Calculations on Cu2Au2Ge in #12 with r2SCAN meta-GGA yield a quadrupole coupling size (Au) of 153 MHz and a highest NQR line (Au) of 80.0 MHz.
With r2SCAN meta-GGA, we obtain for ordered Ba0.5Sr0.5In0.5Ga0.5 in #216 an energy of formation of -0.44 eV per atom.
With r2SCAN meta-GGA, we obtain for CaIr2O6 in #162 a quadrupole coupling size (Ir) of 129 MHz and a highest NQR line (Ir) of 66.9 MHz.
Calculations on Rb2HgBrCl3 in #71 with r2SCAN+rVV10 yield a quadrupole coupling size (Hg) of 82.2 MHz and a highest NQR line (Hg) of 41.3 MHz.
With r2SCAN + SOC, we obtain for hole-type charge carriers in Ca4Nb2O9 in #14 (remark: The holes are so heavy that they may hop rather than move in bands, which the calculation assumes) a highest power factor over relaxation time (300 K) of 6.5 ×10¹⁰ W/(m K² s), a highest power factor over relaxation time (600 K) of 6.8 ×10¹⁰ W/(m K² s) and a highest power factor over relaxation time (900 K) of 6.6 ×10¹⁰ W/(m K² s).
With r2SCAN + SOC, we obtain for Ba2CaCr2O6 in #139 a magnetic anisotropy constant of -0.062 MJ/m³ and a magnetic anisotropy energy of -0.030 meV per magnetic atom.
With r2SCAN + SOC, we obtain for Cr2NiRh in P4/mmm a magnetic anisotropy constant of -0.58 MJ/m³ and a magnetic anisotropy energy of -0.091 meV per magnetic atom.
Calculations on chlorine substituting for oxygen in C6H6N4O3Pb in #2 (site 2i at 0.21 0.11 0.02, in equilibrium with the phases into which the crystal would decompose) with r2SCAN+rVV10 with HSE06 band edges (remark: further charges may be stable) yield a formation energy with Fermi level at valence band top (charge +1) of -0.51 eV.